First-principles data

When amorphous Hf89Y11 oxide is calculated with r²SCAN+rVV10 (remark: a learned potential made the glass), the electronic dielectric constant is 4.39 and the static dielectric constant is 20.9.